Computed values

At the r2SCAN+rVV10 level, As2Se3 [Pnma] (remark: has imaginary modes) shows a most negative vibrational frequency of the lattice of -32 cm⁻¹, an ω_max of 281 cm⁻¹ and a highest zone-centre LO frequency of 281 cm⁻¹.
At the r2SCAN level, ScCu3S3 [R-3] shows a root-mean-square displacement of Cu along one axis at 298 K of 0.120 angstrom, a root-mean-square displacement of Sc along one axis at 298 K of 0.090 angstrom and a root-mean-square displacement of S along one axis at 298 K of 0.086 angstrom.
According to r2SCAN + spin-orbit coupling, electrons as charge carriers in AlKTe2 [I4/mcm] has a highest power factor normalised by the relaxation time at 300 K with a Seebeck coefficient of magnitude no less than 100 microvolts per K of 2.5 ×10¹⁰ W/(m K² s) and a highest power factor normalised by the relaxation time at 600 K with a Seebeck coefficient of magnitude no less than 100 microvolts per K of 13 ×10¹⁰ W/(m K² s).
At the r2SCAN level, Ba2UO10P2 [P-1] (300 K) shows an upper cut-off frequency enclosing 50% of the integrated spectral thermal conductivity κ(ω) for 100 nm grains of 35 cm⁻¹ and an upper cut-off frequency enclosing 90% of the integrated spectral thermal conductivity κ(ω) for 100 nm grains of 171 cm⁻¹.
According to HSE06 + spin-orbit coupling, rhombohedral AgBiSe2 [R-3m] has an intrinsic carrier density at 300 K of 7.5e+15 per cm³, an intrinsic carrier density at 600 K of 1.2e+18 per cm³ and an intrinsic carrier density at 900 K of 9.1e+18 per cm³.
According to r2SCAN + spin-orbit coupling, electrons as charge carriers in YNaS2 [R-3m] has a largest ratio of power factor to scattering time at 300 K of 13 ×10¹⁰ W/(m K² s), a largest ratio of power factor to scattering time at 600 K of 35 ×10¹⁰ W/(m K² s) and a largest ratio of power factor to scattering time at 900 K of 63 ×10¹⁰ W/(m K² s).
According to r2SCAN, Al16Pd7Zr6 [Fm-3m] has a mean Zr on-site force constant of 147 N/m, a mean Pd on-site force constant of 144 N/m and a mean Al on-site force constant of 133 N/m.
According to r2SCAN and r2SCAN+rVV10, In2ZnTe4 [P-42m] (remark: signs depend on the cell's orientation) has a lattice contribution to the linear electro-optic coefficient r41 of -0.95 pm/V and a lattice contribution to the linear electro-optic coefficient r63 of 0.29 pm/V.
At the r2SCAN+rVV10 level, SnTeSe4 [C2/m] (300 K) shows an upper cut-off frequency enclosing 50% of the integrated spectral thermal conductivity κ(ω) for 100 nm grains of 45 cm⁻¹ and an upper cut-off frequency enclosing 90% of the integrated spectral thermal conductivity κ(ω) for 100 nm grains of 120 cm⁻¹.
At the r2SCAN level, KSr4(BO3)3 [Ama2] shows a C44 of 47.7 GPa, a C55 of 40.1 GPa and a C66 of 37.2 GPa.
According to r2SCAN+rVV10, ZnLaCsTe3 [Cmcm] has an ω_max of 194 cm⁻¹, a highest zone-centre LO frequency of 194 cm⁻¹, a phonon band centre of 93 cm⁻¹, a Debye temperature from the mean phonon frequency of 178 K, a widest gap in the phonon density of states of 0 cm⁻¹ and a ZPVE of 17.2 meV/atom.
At the r2SCAN level, vysotskite (PdS) [P42/m] (at 600 K) shows a lattice heat conductivity of 9.7 W m-1 K-1, a lattice thermal conductivity κ_pure of isotopically pure material of 10 W m-1 K-1, a phonon thermal conductivity κph in grains of size 100 nm of 5.6 W m-1 K-1, a lattice heat diffusivity of 4.2 mm²/s, an isochoric heat capacity Cv of 2.31 MJ/(m³ K) and a mode-heat-capacity-weighted average anharmonic linewidth as a percentage of frequency of 0.86.